{"formula": "CsOH·2H2O", "sg": "Pca21", "case": "K on Cs's site, site 4a at 0.15 0.4 0.39", "xc": "HSE06", "transition level ε(+1/0) measured from the VBM [eV]": 1.06, "transition level ε(+1/0) measured down from the CBM [eV]": 5.37}